| Compound | Space group | Case | Method | Remark | Result |
|---|---|---|---|---|---|
| H_i in the interface region of Al2O3 on As-terminated GaAs(001) | - | 4.4 Å into the amorphous Al2O3 from interface 1, the upper As-terminated (001) face of GaAs against Al2O3, bonded to 1 O at charge +1, bonded to 1 Al at charge -1 | HSE06 hybrid DFT | one site in one model; its depth differs with its charge | net spin moment (charge state -1) 0.00 μB; length of the H atom's shortest bond, to Al (charge state -1) 1.700 Å; intrinsic atomic orbital (IAO) charge of the H atom (charge state -1) -0.28 e |
| TaN (tantalum mononitride) | P-6m2 | iridium diffusing by the vacancy mechanism, on N's site, paired with a vacancy of N, rich limits set by the pure elements or spontaneous vacancies, ignoring other compounds | RPBE on r2SCAN geometries | the same calculation in r2SCAN missed its lab check; diffusion in real samples may be far faster | activation energy of diffusion with equilibrium vacancies (Ta-rich) 4.63 eV; activation energy of diffusion with equilibrium vacancies (N-rich) 6.52 eV |
| monoclinic HfO2 | P21/c | In on Hf's site next to Ta on Hf's site, charge -1, spin 1/2, about C1 symmetry, nucleus: Hf with 7 O at 2.04 to 2.24 Å, 3.41 Å from the atom with the most spin | PBEsol on HSE06 geometries | hardly checked against measurements for such a metal; the isotropic part lacks core polarization | isotropic ¹⁷⁷Hf hyperfine coupling a 26.4 MHz; axial ¹⁷⁷Hf hyperfine coupling b (A∥ = a + 2b) -0.58 MHz |
| SiF4* → SiF3* + F* step on Mo3Si(110) with Si termination and 14.8 F per nm² preadsorbed | - | 1.35 nm² cell | harmonic transition-state theory on RPBE//rev-vdW-DF2 | the layer has a lower arrangement that the search missed; the barrier may be too high, as the path starts above the reactants' lowest state; the surface itself rearranges; counts from the reactant's rearranged layer; the top may be too high, as its layer is in a higher form than the reactant's; may include a further rebuilding of the surface | log10 of the reaction probability per collision from the gas (300 °C, if the layer doesn't block it) -36.4 |
| Rh (metallic rhodium) | Fm-3m | antimony atoms randomly occupying rhodium lattice sites, 2.9 per 100 lattice sites | LDA on PBEsol geometries | - | density of states at the Fermi level 1.2 states/(eV atom) |
| SiF2N(CH3)2 adsorbed on the (131) surface of C54-phase TiSi2 with mixed Si/Ti termination (lattice parameters a < b < c) | - | - | rev-vdW-DF2 | this method missed its lab check | formation energy (against CH4(g), NH3(g), SiH4(g), HF(g) and H2(g)) -3.18 eV |
| Ni2Al3 | P-3m1 | suspended (11-20)-oriented film, 1.2 nm in thickness,, 6 atomic layers, 300 K, current along [0001] | RPBE on rescaled r2SCAN geometries | not checked against measurements | ballistic conductance per width 8.82 G₀/nm; ballistic conductance per cross-sectional area 0.560 ×10¹⁵ S/m²; ratio to the bulk's ballistic conductance per area 1.25; ratio to the bulk's conductivity (at the same constant relaxation time) 0.996 |
| RuO2 (ruthenium oxide) | P4_2/mnm | cleavage along the (001) plane, rutile-type structure, cut between atomic planes 1.55 Å apart, with Ru and O outermost on both sides | r2SCAN meta-GGA | alternating moments, which are left out, would lower it | traction (at a rigid opening of 1.05 Å) 24.4 GPa; traction (at a rigid opening of 1.4 Å) 13.9 GPa; traction (at a rigid opening of 1.9 Å) 6.12 GPa; traction (at a rigid opening of 2.6 Å) 2.01 GPa; traction (at a rigid opening of 3.6 Å) 0.47 GPa |
| anatase titania | I4_1/amd | Ca_i migration, path: the lowest for long-range travel, charge +2 | r2SCAN meta-GGA | a rival form or path lies close; not checked against measurements | migration volume (positive if pressure raises the barrier) 3.6 Å³; slope of the migration barrier with tensile biaxial strain in the (001) plane -21 meV/%; slope of the migration barrier with tensile strain under uniaxial stress along [100] (minimum over orientations) -179 meV/%; slope of the migration barrier with tensile strain under uniaxial stress along [100] (maximum over orientations) 162 meV/% |
| reduced-density amorphous InGaZnO4 (ρ = 5.24 g cm⁻³) | - | In atom (with a share of the trapped electrons; neighbours O at 2.11, 2.21, 2.27 and 2.59 Å; H at 2.08 Å; nearest metal In at 2.84 Å; 1.55 Å from the defect) at an O vacancy holding one H (charge -1; as H on metal; the missing O was bonded to 2 In and 1 Zn; nearest metals In at 1.5 Å, In at 1.8 Å, Zn at 2.1 Å, Ga at 3.3 Å and Zn at 3.5 Å) | r2SCAN ΔSCF | not checked against measurements; a learned potential made the glass; it may ionize in a larger cell; metals trap two of the electrons, and in HSE06 such forms are almost never as stable as charge +1; without the cell's charged background, about 0.2 eV higher per unit of positive charge | core-level In 3d binding-energy shift (relative to its element's mean in the defect-free film) -0.24 eV |
| reaction WBr5(g) + 5/2 chd(g) → W(s) + 5/2 C6H6(g) + 5 HBr(g) | - | chd: 1,3-cyclohexadiene | ωB97M-V with measured sublimation enthalpies | this method missed its lab check | reaction enthalpy at 298 K -0.80 eV |
| hydroxylated, reconstructed SrO-terminated (001) surface of tetragonal SrTiO3, with OH bridging two Sr and lattice OH, after adsorbing 3.3 HCl per nm² | - | removal of one surface atom as SrCl2(g), 1.21 nm² cell | HSE06//r2SCAN+rVV10 | not checked against measurements; a rebuilt layer, which a real surface needn't reach; an upper bound | removal energy (at the easiest site found, with any ligands taken from the surface) 3.84 eV |